DFT results

| Compound | Case | Functional | Remark | Result |
|---|---|---|---|---|
| clean α-Al2O3(0001) slab | Ti atom (bonded to 4 Br, and to 3 O of the surface) of intact adsorbed TiBr4, coverage = 0.73/nm2 | r2SCAN ΔSCF on r2SCAN+rVV10 geometries | not checked against measurements; partly dissociated, with a bond stretched by over 18%; less sure, as electrons probably drifted into a level that the hole pulls down; less sure for a transition metal in a compound | titanium 2p3/2 core-electron binding energy shift (ΔCEBE) from Ti bonded to 4 Br in gaseous TiBr4 -1.04 eV; screening contribution to the Ti 2p3/2 binding energy shift with respect to Ti bound to 4 Br atoms in gaseous TiBr4 -1.49 eV |
| bare C54-TiSi2(001) | surface Ti atom (bonded to 8 Si, and to Cl of the adsorbate; 0.1 Å above the adsorbate-free surface's top heavy atom) beside reacted SiH3Cl (split into SiH3 (on Si and Ti) and Cl (on Ti)), coverage 0.64 per nm² | PBEsol ΔSCF on r2SCAN+rVV10 geometries | its lab check passed, but had no case like this; the thin slab distorts; the surface is metastable, as it has a lower form; other products may be lower | Ti 2p3/2 core-level shift with respect to the substrate line 0.78 eV |
| bare NiSi(010), in the setting Pnma, whose b is the shortest axis | Ti atom (in I2Ti; bonded to 2 I, and to 3 Si and 3 Ni of the surface) of reacted TiI4 (split into I2Ti (on Ni and Si), I (on Si) and I (on Ni)), coverage 0.89 per nm² | r2SCAN ΔSCF on r2SCAN+rVV10 geometries | not checked against measurements; the thin slab distorts; the surface is metastable, as it has a lower form; other products may be lower; less sure for a transition metal in a compound | core-level Ti 2p3/2 binding-energy shift (relative to Ti bonded to 4 I in gaseous titanium tetraiodide, after adding the adsorbate-free surface's work function) -4.23 eV; initial-state part of the Ti 2p3/2 shift (relative to Ti bonded to 4 I in gaseous titanium tetraiodide, after adding the adsorbate-free surface's work function) -1.70 eV; final-state (screening) part of the Ti 2p3/2 shift (relative to Ti bonded to 4 I in gaseous titanium tetraiodide, after adding the adsorbate-free surface's work function) -2.53 eV |
| hydroxyl-covered anatase TiO2(001) with a terminal OH density of 4.7 × 10¹⁴ cm⁻² | surface Ti atom (bonded to 5 O and H; 1.7 Å below the adsorbate-free surface's top heavy atom) beside intact adsorbed trisilylamine, coverage = 0.78/nm2 | HSE06 ΔSCF on r2SCAN+rVV10 geometries | its lab check passed, but had no case like this; the real surface's full reconstruction is left out; less sure for a transition metal in a compound | Ti 2p3/2 core-level shift with respect to the substrate line -0.14 eV |
| clean (100)-oriented TiN surface | surface Ti atom (bonded to 5 N, and to S of the adsorbate; 0.4 Å above the adsorbate-free surface's top heavy atom) beside adsorbed atomic S, coverage = 0.86/nm2 | r2SCAN ΔSCF on r2SCAN+rVV10 geometries | its lab check passed, but had no case like this; a bond of the surface opens | Ti 2p3/2 core-level shift with respect to the substrate line 0.47 eV; ΔBE_initial(Ti 2p3/2) vs. substrate peak -0.05 eV; final-state component of the Ti 2p3/2 CLS (referenced to the substrate line) 0.52 eV |
| Si(100)-(2×1) with every dimer capped by one OH and one H, the OH groups aligned on one side of the row | Ti atom (in C4H12O4Ti; bonded to 4 O, and to O of the surface) of reacted Ti(OMe)4 (turned into C4H13O5Ti (with OH from the slab, on Si)), coverage = 0.85/nm2 | PBEsol ΔSCF on r2SCAN+rVV10 geometries | not checked against measurements; the surface is metastable, as it has a lower form; other products may be lower; less sure, as electrons probably drifted into a level that the hole pulls down; less sure for a transition metal in a compound | core-level Ti 2p3/2 binding-energy shift (relative to Ti bonded to 4 O in gaseous Ti(OMe)4) -1.15 eV |